Calculated properties

optB86b-vdW run on ordered MgSb1.5As0.5 in C2 finished: formation energy from the elements = -0.21 eV atom⁻¹
PET-OMat-S (machine-learned potential) run on TiW3CN3 in Pmm2 finished: arithmetic mean of the Voigt and Reuss shear moduli = 216.2 GPa, modulus of elasticity (Hill average) = 536.1 GPa, Poisson's ratio (Voigt–Reuss–Hill average) = 0.240, longitudinal sound velocity v_l (polycrystalline) = 6.912 km s⁻¹, transverse sound velocity v_t of the polycrystalline aggregate = 4.042 km s⁻¹, elastic Debye temperature θ_D = 614.3 K